DFT results

Nb3WMo (No. 12), (20-1) facet by DFT-r2SCAN (remark: on (20−1), next to Nb) → Ea(H2* dissociation, r2SCAN) 0.01 eV, TS energy for H2 bond scission calculated with the r2SCAN meta-GGA -0.28 eV
Hf3GaN (Cmcm), (130) surface by DFT-r2SCAN (remark: on (130), next to Hf) → Ea(H2* dissociation, r2SCAN) 0.05 eV, TS energy for H2 bond scission calculated with the r2SCAN meta-GGA -0.52 eV
CuIrO4 (No. 65), (010) facet by DFT-r2SCAN (remark: on (010), nearest to Cu and O) → Ea(H2* dissociation, r2SCAN) 0.25 eV, r2SCAN H2(g) dissociative chemisorption barrier 0.18 eV, TS energy for H2 bond scission calculated with the r2SCAN meta-GGA 0.18 eV
Ni5Pt2 (Cmmm), (711) surface by DFT-r2SCAN (remark: on (711), next to Ni and Pt) → Ea(H2* dissociation, r2SCAN) 0.06 eV, TS energy for H2 bond scission calculated with the r2SCAN meta-GGA -0.21 eV, E_ads(dissociated H2, adjacent fragments, r2SCAN) -0.92 eV
rock-salt SrTe, (100) facet by DFT-r2SCAN (remark: on (100), next to Sr and Te) → Ea(H2* dissociation, r2SCAN) 1.90 eV, r2SCAN H2(g) dissociative chemisorption barrier 1.823 eV, E_ads(dissociated H2, adjacent fragments, r2SCAN) 1.78 eV, TS energy for H2 bond scission calculated with the r2SCAN meta-GGA 1.82 eV
Mn5Si3-type Zr5Si3 (No. 193), (0001) facet by DFT-r2SCAN (remark: on the ZrSi side of (0001), next to Zr) → Ea(H2* dissociation, r2SCAN) 0.06 eV, TS energy for H2 bond scission calculated with the r2SCAN meta-GGA -0.25 eV
ErCuAs2 (P4/nmm), (102) surface by DFT-r2SCAN (remark: on (102), nearest to As and Er) → Ea(H2* dissociation, r2SCAN) 0.67 eV, r2SCAN H2(g) dissociative chemisorption barrier 0.483 eV, E_ads(dissociated H2, adjacent fragments, r2SCAN) -0.14 eV, TS energy for H2 bond scission calculated with the r2SCAN meta-GGA 0.48 eV
Ti4GeN3 (No. 194), (10-10) facet by DFT-r2SCAN (remark: on (10−10), next to Ti) → Ea(H2* dissociation, r2SCAN) 0.56 eV, r2SCAN H2(g) dissociative chemisorption barrier 0.33 eV, TS energy for H2 bond scission calculated with the r2SCAN meta-GGA 0.33 eV
Y2GaAs (No. 63), (010) facet by DFT-r2SCAN (remark: on the Y side of (010), next to Ga and Y) → Ea(H2* dissociation, r2SCAN) 0.12 eV, r2SCAN H2(g) dissociative chemisorption barrier 0.003 eV, E_ads(dissociated H2, adjacent fragments, r2SCAN) -0.31 eV, TS energy for H2 bond scission calculated with the r2SCAN meta-GGA 0.00 eV
MgCd7Te8 (F-43m), (110) surface by DFT-r2SCAN (remark: on the MgCd3Te4 side of (110), next to Cd and Te) → Ea(H2* dissociation, r2SCAN) 1.63 eV, r2SCAN H2(g) dissociative chemisorption barrier 1.542 eV, TS energy for H2 bond scission calculated with the r2SCAN meta-GGA 1.54 eV
CaNiGa4 (No. 63), (112) facet by DFT-r2SCAN (remark: on (112), next to Ni) → Ea(H2* dissociation, r2SCAN) 0.02 eV
YNiSi3 (No. 65), (131) facet by DFT-r2SCAN (remark: on (131), next to Ni) → Ea(H2* dissociation, r2SCAN) 0.17 eV, TS energy for H2 bond scission calculated with the r2SCAN meta-GGA -0.29 eV
Ba4Al5 (No. 194), (0001) facet by DFT-r2SCAN (remark: on (0001), next to Al and Ba) → Ea(H2* dissociation, r2SCAN) 0.30 eV, r2SCAN H2(g) dissociative chemisorption barrier 0.221 eV, E_ads(dissociated H2, adjacent fragments, r2SCAN) -0.73 eV, TS energy for H2 bond scission calculated with the r2SCAN meta-GGA 0.22 eV
LiNi4O5 (No. 87), (001) facet by DFT-r2SCAN (remark: on (001), next to Ni and O) → Ea(H2* dissociation, r2SCAN) 0.54 eV, r2SCAN H2(g) dissociative chemisorption barrier 0.4 eV, TS energy for H2 bond scission calculated with the r2SCAN meta-GGA 0.40 eV
MgBeTe2 (I-42d), (102) surface by DFT-r2SCAN (remark: on (102), next to Be and Te) → Ea(H2* dissociation, r2SCAN) 1.31 eV, r2SCAN H2(g) dissociative chemisorption barrier 1.199 eV, E_ads(dissociated H2, adjacent fragments, r2SCAN) 1.18 eV, TS energy for H2 bond scission calculated with the r2SCAN meta-GGA 1.20 eV